RS-DDH predicts that Pb2Cd6Se5Te3 [No. 1] has a calculated widest gap near the Fermi level of 1.487 eV and a calculated gap between filled and empty levels of 1.487 eV.